{"formula": "NaLiHSiB3O8", "sg": "P2_1/c", "xc": "vdW-DF-cx", "lattice constant a [Å]": 6.762, "lattice constant b [Å]": 13.920, "lattice constant c [Å]": 7.698, "cell angle β [degrees]": 124.12}
{"formula": "KSbSe2", "sg": "P-1", "xc": "vdW-DF-cx", "energy of formation [eV/atom]": -0.69}
{"formula": "SiB6", "sg": "Pm-3m", "xc": "r2SCAN", "calculated band gap [eV]": 0.11, "measured": "SiB6 (Pnnm): band gap 0.5 eV (approximate)"}
{"formula": "WOCl4", "sg": "I4", "case": "geometry optimized at the r²SCAN+rVV10 level", "xc": "RPA", "energy of formation [eV/atom]": -1.23, "measured": "formation enthalpy -671 kJ/mol, or -1.16 eV/atom (298 K)"}